First-principles data

Ag
functional: DFT-PBE
bulk modulus B: 93 GPa
lab value: bulk modulus 105 GPa

NiTl4 in Im-3m, at 2 GPa
functional: DFT-PBEsol
bulk modulus B: 62 GPa

Al<sub>2</sub>NP in R3m
functional: DFT (LDA)
bulk modulus B: 115 GPa

zirconium germanide ZrGe in Fm-3m
functional: PET-MAD-S 1.6 (machine-learned potential)
bulk modulus B: 116 GPa